{"formula": "Mo at the Cu(111)/TiN(111) coincidence interface with N-terminated TiN", "case": "one solute atom per 0.66 nm², matched at 4:3 surface cells, rotated by 30°, TiN strained by -2.4% and -2.4%", "xc": "RPBE", "remark": "the same calculation in r2SCAN missed its lab check; an idealized interface, with no sites tried inside the TiN; the two sides sheared, so it depends on the coverage", "change in Griffith work of interfacial separation per solute atom (Rice-Wang, negative if embrittling), solute on the copper fracture surface [eV]": 1.91}
{"formula": "α-Al2O3", "sg": "R-3c", "case": "La_{Al}–Ca_{Al} pair, charge 0, spin 1/2, about C1 symmetry, nucleus: O with 4 Al at 1.84 to 1.98 Å, 2.74 Å from the atom with the most spin", "xc": "DD-PBE0 on HSE06 geometries", "isotropic ¹⁷O HFCC [MHz]": -3.83, "¹⁷O dipolar hyperfine coupling T (A∥ = a_iso + 2T) [MHz]": -3.47, "quadrupolar coupling constant χ of oxygen-17 [MHz]": 2.30, "N↑ − N↓ in the atom's Voronoi cell [electrons]": 0.018}